- InMg$_2$B$_2$ in R$\bar{3}$m, #166, spin-orbit: if heavy: r2SCAN 300 K resistivity of 8-nm-wide square nanowires from r2SCAN, corrected for spin-orbit interaction where applicable 14.8 micro-ohm cm